Computed values

| Compound | Symmetry | System | Theory | Remark | Result | measured |
|---|---|---|---|---|---|---|
| Mg₂SnTe₃ | P3̄m1 | - | GGA-PBEsol | - | lowest optical phonon at the zone centre (negative if imaginary) 57.58 cm⁻¹ | - |
| Ga7P3Bi2Sb2 | R3m | - | GGA-PBEsol | - | volume 25.6 Å³/atom | - |
| LaIBr2 | Cmc21 | - | r²SCAN+D3(BJ) | without LO-TO splitting | top optical phonon 166 cm-1 | - |
| In₇N₃Sb₄ | R3 | under 6 GPa | r²SCAN | - | lattice constant a 10.58 Å; lattice constant c 9.912 Å; density 6.906 g/cm³; mean distance to the nearest neighbour 2.362 Å; shortest distance from Sb to its first shell of neighbours 2.717 Å; longest distance from Sb to its first shell of neighbours 2.793 Å | - |
| Ti₂NAs | R3m | - | LDA | - | density of states within about 0.2 eV of the Fermi level 0.226 states/eV per atom; mean Fermi velocity 3.703 10⁵ m/s | - |
| Ti₂Pt₂Pd₂InAl | P4̄m2 | - | GGA-PBEsol | - | density of states within about 0.2 eV of the Fermi level 0.778 states/eV per atom; shear modulus (Hill average) 29.21 GPa; Young's modulus (Hill average) 83.13 GPa; elastic constant C11 252.5 GPa; elastic constant C12 109.6 GPa; elastic constant C13 171.2 GPa | - |
| Zn2STe | P-4m2 | +1.6% uniaxial strain along [001] | HSE06 | - | calculated band gap 1.89 eV | unstrained ZnS0.5Te0.5 (alloy): band gap = 2.36 eV |
| Mg₅ZnS₂Se₂Te₂ | P1 | - | HSE06 | doubtful: it includes the strain energy of another functional's geometry | energy of mixing from Zn3SSeTe and Mg3SSeTe in the Cm structure 13.38 meV/atom | - |
| Cu2GaBTeSe3 | P1 | - | r²SCAN | - | hole mass (harmonic mean over directions) 0.288 m_e; highest zone-centre vibration of the computed cell 532.8 cm⁻¹; energy of mixing from Cu2GaBSe4 and Cu2GaBTe4 in the I-4 structure 16.86 meV/atom | - |
| KSrNb₂O₆ | P4/mmm | - | GGA-PBEsol | - | elastic constant C33 401.6 GPa; elastic constant C44 83.92 GPa; Poisson's ratio (Hill average) 0.264; longitudinal speed of sound in a polycrystal 7.944 km/s; transverse speed of sound in a polycrystal 4.500 km/s; elastic Debye temperature 636.7 K | - |
| InGa₃N₃As | Cm | under biaxial strain of +3% in the (010) plane | LDA | - | volume 15.0 Å³/atom | - |
| titanium orthosilicate (TiSiO₄) | Cmmm | - | rMS-RPBEl | - | calculated smallest direct gap 1.389 eV | - |
| SiC₂N₄ | Pn3̄m | under 3 GPa | r²SCAN+D4 | without LO-TO splitting | top optical phonon 2521 cm-1 | - |
| RbZnAs | P63/mmc | - | HSE06 | - | calculated band gap 0.97 eV | - |
| Cd₄HgSSe₄ | R3m | under biaxial strain of +1.6% in the (0001) plane | DD-r²SCANH | - | calculated smallest direct gap 1.122 eV | - |
| Li₂ScGaS₄ | I4̄ | - | DD-r²SCANH | - | calculated band gap 4.72 eV | - |
| Li2GaScO4 | P2/m | - | r²SCAN | - | static permittivity 20.7 | - |
| barium diselenide (BaSe₂) | I4/mmm | - | AM05 | doubtful: it relaxed to a cell whose proportions differ from the given one's by over 8% | mean electron mass 0.61 m_e | - |
| WCu3 | Pm-3m | - | N12 | doubtful | lowest optical phonon at the zone centre (negative if imaginary) 103.2 cm⁻¹ | - |
| Cd2HgZnTe4 | Amm2 | - | r²SCAN | - | calculated smallest direct gap 0.696 eV | - |
| Mg₂Cd₂S₃Se | P3m1 | - | PBEsol+D3 | - | mean electron mass 0.17 m_e | - |
| Ge₆SiC | R3m | +1% strain along [0001], no Poisson relaxation | MACE-MPA-0 (machine-learned potential) | - | energy relative to the unstrained cell 0.791 meV/atom; uniaxial stress, positive in tension 1.242 GPa | - |
| In₃ScO₆ | R3̄ | - | GW (G0W0@HSE06) | - | calculated band gap 3.88 eV | - |
| YPtP | P6̄m2 | - | r²SCAN+SOC | - | volume 19.0 Å³/atom | - |
| Hf3TaAs | Pm-3m | - | vdW-DF | without LO-TO splitting | top optical phonon 364 cm-1 | - |
| ScAgTe₂ | R3m | - | GGA-PBEsol | doubtful: the gap is so narrow that the bands may be crossed or inverted | calculated smallest direct gap 0.864 eV | - |
| zirconium diselenide (ZrSe₂) | Pbca | - | r²SCAN | - | lowest optical phonon at the zone centre (negative if imaginary) 50.06 cm⁻¹ | - |
| YAt₃ | Cmcm | - | r²SCAN+D3(BJ)-ATM | doubtful: it includes the strain energy of another functional's geometry | energy of formation -1.62 eV/atom | - |
| Ti3ZnAlIn | I4/mmm | - | HSE06 | - | calculated band gap 0.00 eV | - |
| BaMgN12 | F222 | - | HSE06 | - | energy of formation 0.10 eV/atom | - |
| LaCu₂Si₃ | P6/mmm | - | HSEsol | - | elastic constant C33 244.5 GPa; elastic constant C44 50.39 GPa; Poisson's ratio (Hill average) 0.301; longitudinal speed of sound in a polycrystal 5.551 km/s; transverse speed of sound in a polycrystal 2.959 km/s; elastic Debye temperature 392.1 K | - |
| CsAuCdSe₂ | Cmme | under biaxial strain of -1.5% in the (001) plane | GGA-PBEsol | - | calculated band gap 1.58 eV | - |